r²SCAN+SOC run on BaV₂TeO₈ in C2/m, No. 12 finished: r²SCAN bandgap including SOC = 1.75 eV